Calculated properties

According to optB88-vdW//rev-vdW-DF2, the reaction Ir(hfac)(CO)2* → Ir(hfac)(CO)* + CO* on Ir(211) precovered with 7.7 NH per nm² (1.82 nm² cell, hfac: hexafluoroacetylacetonate) (remark: the same calculation in rev-vdW-DF2 missed its lab check on clean surfaces' barriers; it binds differently on the clean surface) has an energy of the transition state less that on the clean surface, both relative to the gas of 2.39 eV.
At the optB88-vdW//rev-vdW-DF2 level, the reaction HCOOH* → HCOO* + H* on Ru(0001) precovered with 1.3 (Cp) per nm² (1.59 nm² cell) (remark: the same calculation in rev-vdW-DF2 missed its lab check on clean surfaces' barriers; the clean surface's cell may differ in width) shows an energy of the transition state less that on the clean surface, both relative to the gas of -0.14 eV.
According to optB88-vdW//rev-vdW-DF2, the elementary step (CH₃)₂NNH₂* → CH₃N(CH₂)NH₂* + H* on EtCp-covered Rh(111) (1.9 EtCp nm⁻²) (A = 1.57 nm²) (remark: the same calculation in rev-vdW-DF2 missed its lab check on clean surfaces' barriers; the clean surface's cell may differ in width) has an energy of the transition state less that on the clean surface, both relative to the gas of 0.48 eV.